DFT results

PBEsol with a finer k-mesh on r²SCAN+rVV10 geometries predicts that a hexagonal wurtzite Al0.67Sc0.33N(0001) slab between the Ti-terminated (111) surfaces of two TiN electrodes shorted together (8 cation planes thick, ordered alloy with zigzag chains of the rarer cation, rock-salt TiN strained to fit the film, abrupt single-domain model, polarized from bottom to top, with one added H atom in the bottom electrode, one per 55 Å², neutral cell) (remark: not checked against measurements; the electrode is strained by up to 5.6%) has an uncorrected formation energy of the extra H referenced to H2 at 0 K of 2.47 eV.
r²SCAN on HSE06 geometries predicts that the B_N–Mg_B center in h-BN in P63/mmc (at the measured lattice, charge +2, spin 1/2, about Cs symmetry, nucleus: B with 2 N at 1.42 to 1.48 Å, 2.9 Å from the atom with the most spin, mean of 2 alike) has a boron-11 quadrupole coupling constant (QCC) of 3.05 MHz and a net spin within the atom's Voronoi cell of 0.076 electrons.
DFT-HSE06 gives V_N near the HfO2/GaN(0001) interface (depth 6.2 Å in GaN, interface 2 = N-polar (000-1) GaN meeting HfO2, 4 Ga nearest neighbours) (remark: one site in one model) a net spin moment of the cell at charge +3 of 0.00 Bohr magnetons and a nearest Ga–Ga spacing across the vacancy for q = +3 of 3.86 Å.
DD-RSH-CAM gives the point defect Ir_Sr in tausonite (TiSrO3) a no-phonon line energy for electron trapping by the defect in charge state +2 of 2.37 eV, a relaxation energy E_rel (electron capture, initial charge +2) of 0.87 eV, an average phonon energy ⟨ħω⟩ for electron trapping at a defect of charge +2 of 82 meV, a S (Huang–Rhys, lower bound) for e⁻ capture at q = +2 of 10.6, a classical barrier for electron capture by multiphonon emission at a center of charge +2 of 0.64 eV and an emission peak energy for radiative electron capture in charge state +2 of 1.50 eV.
rev-vdW-DF2 predicts that the band of the rock of SH2 bonded to Zn (mixed with the wag of SH2 bonded to Zn; 3 modes per cell) at the reacting site before the step S-H* + SiMe3(NMe2) → S-SiMe3* + HNMe2 on zinc-blende ZnS(110), with one H2S for each top Zn, a third of them split into SH and H (1.2 nm² cell) has a harmonic freq. (intensity-weighted avg.) of 593 cm^-1.
PBEsol on r²SCAN geometries predicts that Mn solute in W in Pm-3n (remark: the same calculation in r2SCAN missed its lab check on differences between solutes) has an equilibrium vacancy-mechanism diffusion activation energy Q, measured from its lowest-energy site of 6.51 eV.
DFT-HSE06 predicts that the B_C–P_C center in 4H-SiC (4H polytype, charge +1, spin 1/2, on the quasi-cubic site of C and the quasi-cubic site of C, about C1 symmetry, nucleus: Si with 3 C at 1.87 to 1.88 Å and 1 B at 2.01 Å, 2.01 Å from the atom with the most spin) has a net spin within the atom's Voronoi cell of 0.112 electrons, a l = 0 projected spin population in the atom's PAW sphere of 0.006 electrons, a p-projected spin magnetization within the atom's PAW sphere of 0.063 electrons and a Nd↑ − Nd↓ in the atom's PAW sphere of 0.015 electrons.
PBE0-D3(BJ)/SMD//B3LYP-D4 predicts that the aqueous oxidation of the Ge-Ge bond of Ge(GeH3)3-GeH3 (a cluster model of germanium) by H2O2 with F⁻ (3 further explicit waters, etchant at 1 mol/L, its parts already together, one-step oxidation) (remark: this method missed its lab check; ωB97M-V's barriers for Ge and SiGe are far above those from measured etch rates) has a Gibbs free energy barrier at 25 °C (largest rise from the reactants or any preceding minimum) of 150.7 kJ mol⁻¹ and a log10(k_Eyring/s⁻¹) per bond at 25 °C with 1 mol/L pre-associated etchant of -13.6.
DFT-r2SCAN predicts that an O atom (bonded to 1 In, 1 Ga and 2 Zn at 1.91 to 2.17 Å) in amorphous In-Ga-Zn oxide (In:Ga:Zn = 2:1:3) (defect-free, quenched sample 3) (remark: such values missed their lab check; a learned potential made the glass; the sign means little, as η is near 1) has a ¹⁷O quadrupole coupling C_Q (eQV_zz/h) of -2.53 MHz and a quadrupole asymmetry parameter η of 0.95.
rev-vdW-DF2//r²SCAN+rVV10 gives the reaction Zr* + F* + H2(g) → ZrH* + HF(g) at a top Zr atom (originally bonded to 6 F) on β-ZrF4(-111) surface (1.80 nm² surface cell) (remark: not checked against measurements) a ΔE_rxn for the ligand-uptake step of 2.23 eV.
DFT-r2SCAN gives Au on Si's site next to C on Si's site in diamond cubic Si in Fd-3m (in its lowest form at each charge) a (1+/0) level relative to the valence band maximum of 0.11 eV, a pressure coefficient of the (+1/0) charge transition level with respect to the valence band edge of -1 meV/GPa and a pressure coefficient of the depth of the (+1/0) charge transition level below the conduction band edge of -17 meV/GPa.
PBEsol (partly with r²SCAN force constants) + T-matrix and Boltzmann transport gives Te on Ge's site in diamond-cubic Ge in Fd-3m (neutral, 1e20 defects/cm³) (remark: the same calculation in r2SCAN missed its lab check; from a small supercell, whose images affect the defect strongly; the host's gap nearly or wholly closes in this functional; the force constants are rough) a mean phonon-defect scattering rate at 0.5 THz (force-constant perturbation only) of 0.068 ns⁻¹, a mean phonon-defect scattering rate at 1 THz (force-constant perturbation only) of 1.2 ns⁻¹, a mean phonon-defect scattering rate at 1.5 THz (force-constant perturbation only) of 11 ns⁻¹, a mean phonon-defect scattering rate at 2 THz (force-constant perturbation only) of 40 ns⁻¹, a mean phonon-defect scattering rate at 3 THz (force-constant perturbation only) of 26 ns⁻¹ and a mean phonon-defect scattering rate at 4 THz (force-constant perturbation only) of 8.9 ns⁻¹.
transition-state theory with Eckart tunneling on PBE0-D3(BJ)//ωB97X-D3(BJ) predicts that the reaction CoCl2(g) + SiH2Cl2(g) → Co(SiHCl2)Cl(g) + HCl(g) (remark: not checked against measurements) has a base-10 logarithm of the limiting high-pressure rate constant k∞ in cm³ molecule⁻¹ s⁻¹ at 100 °C of -30.8, a base-10 logarithm of the limiting high-pressure rate constant k∞ in cm³ molecule⁻¹ s⁻¹ at 200 °C of -27.0, a base-10 logarithm of the limiting high-pressure rate constant k∞ in cm³ molecule⁻¹ s⁻¹ at 300 °C of -24.5 and a base-10 logarithm of the limiting high-pressure rate constant k∞ in cm³ molecule⁻¹ s⁻¹ at 400 °C of -22.7.
r²SCAN+rVV10 gives the reaction O-H* + O-Mn(EtCp)* → (O)2Mn* + EtCpH (later ligand exchange; following O-H* + Mn(EtCp)2 → O-Mn(EtCp)* + EtCpH; the grafted Mn is bonded to one O and one OH of the surface) on OH-terminated amorphous SiO2 (4.1 OH/nm²) (1.45 nm² surface cell) (remark: this method missed its lab check on barriers; one patch of a glass that a learned potential made; the reference surface isn't in its lowest form) an Ea from the start of the path of 0.37 eV, an Ea,rev (from adsorbed products) of 0.64 eV and an overall energy barrier including desorption (largest rise from any state to a later one) of 1.33 eV.
r²SCAN+rVV10 on r²SCAN geometries gives cleavage along a (100) plane decorated with O interstitials in TiN in Fm-3m (2.79 O/nm² (1 per 4 in-plane primitive cells), charge-neutral cell, cleaved between planes 2.12 Å apart, Ti and N in the outermost layer of both faces) (remark: not checked against measurements) a change in relaxed work of separation per O atom (bulk-to-surface segregation energy, negative if embrittling) of -4.87 eV, a relative shift of the relaxed separation work from the pure-crystal value of -60.8 % and a relaxed W_sep (total for the two surfaces) of 1.401 J/m2.
RPBE gives F at a vacancy of Cu near Cu on Al's site in CuAl in C2/m (replacing one 4i Al atom whose nearest neighbor is Cu at 2.43 Å, cell with β = 125°) (remark: not checked against measurements) a formation energy relative to that of off-center F on Al's site, at the 4i Al site whose nearest neighbor is Cu at 2.43 Å of -0.32 eV.
r²SCAN ΔSCF on r²SCAN+rVV10 geometries gives a surface Cu atom (bonded to 8 Cu, and to Sn of the adsorbate; level with the adsorbate-free surface's top heavy atom; one of 2 alike) beside reacted Sn(NMe2)4 (split into C6H18N3Sn (on Cu) and C2H6N (on Cu)) on clean Cu(100) (0.99 nm⁻² coverage) (remark: its lab check passed, but had no case like this; other products may be lower) a Cu 2p3/2 BE (vs. EF, one-point calibration to experiment) of 932.78 eV, a ΔBE(Cu 2p3/2) vs. the substrate peak of -0.02 eV, an initial-state contribution to the Cu 2p3/2 core-level shift relative to the substrate peak of -0.20 eV and a Cu 2p3/2 core-level shift from the substrate line (final-state part only) of 0.18 eV.
DD-PBE0 on HSE06 geometries gives the Ga_Hf–Va_O center in ZrHfO4 in Pc (polar orthorhombic phase, Hf and Zr in alternate (001) planes, charge -2, spin 1/2, on the O site with 2 Hf and 1 Zr at a mean 2.11 Å, about C1 symmetry, nucleus: Ga with 2 O at 1.97 to 2.04 Å, part of the defect, 3.05 Å from the atom with the most spin) a CQ(⁶⁹Ga) of -39.2 MHz and a net spin within the atom's Voronoi cell of 0.230 electrons.
DFT-r2SCAN predicts that the point defect Pt_Nb in NbSi2 in P6222 (remark: not checked against measurements) has a defect formation energy of dissolved Pt, chemical potentials fixed by bulk Pt and bulk Nb of 1.91 eV.
HISS gives substitutional C on the Ga site near the interface of Al2O3 on GaN(0001) (distance from interface 1 5.9 Å, within GaN, (0001) Ga-face in contact with Al2O3) (remark: one site in one model; the same calculation in HSE06 missed its lab check) an ε(+2/+1) − E_VBM, GaN of 0.76 eV and an ε(+1/0) − E_VBM, GaN of 3.49 eV.
LC-ωPBE-D3(BJ)/SMD//B3LYP-D4 gives the breaking of the Ti-O bond in a cluster model of TiO2, Ti(OH)3-OTi(OH)3, on reaction with F⁻ in the aqueous phase (1 M etchant, 6 more waters treated explicitly, bond from the metal to the incoming group forms first) (remark: this method missed its lab check; the metal has fewer neighbors than in many solids, so may react far more easily than its film; the metal may hold too few waters; ωB97M-V's barriers on metals are below measured ones; forms with a further bridge, which can be much lower, were left out) a Gibbs free energy barrier at 25 °C (largest rise from the reactants or any preceding minimum) of 38.3 kJ mol⁻¹ and a log10 of the Eyring rate constant per bond (s⁻¹) at 25 °C and 1 M etchant of 6.1.
DFT-PBEsol predicts that a self-supporting film (orientation (111), thickness 0.2 nm) of Ni in Fm-3m (conduction along [10-1] at 300 K, thickness of 1 atomic plane) (remark: not checked against measurements) has a ballistic-limit G/W of 7.38 G₀/nm, an area-specific ballistic conductance G_bal/A of 2.86 ×10¹⁵ S/m², a ballistic conductance per unit area normalised by its bulk value of 1.50, a (σ/τ)/(σ/τ)_bulk at equal constant τ of 2.02 and a majority-spin fraction of the ballistic conductance of 23 %.
DFT-r2SCAN predicts that an O atom (bonded to 4 Zn at 1.87 to 2.16 Å) in amorphous Ga-Zn-O with Ga:Zn = 1:2 (melt-quench model no. 4, without defects) (remark: such values missed their lab check; a learned potential made the glass) has a ¹⁷O quadrupole coupling C_Q (eQV_zz/h) of 1.96 MHz and a quadrupole asymmetry parameter η of 0.87.
DD-PBE0 on r²SCAN+rVV10 geometries predicts that rock-salt CaO with 2 Ba for Ca in 16 formula units (one quasi-random cell, stress-free, space group Fmmm) (remark: not checked against measurements) has a calculated energy band gap of 5.53 eV.